First-principles data

DFT (LDA) run on TaWSn2S8 (space group P3m1) finished: density of states within about 0.4 eV of the Fermi level = 0.262 states/eV per atom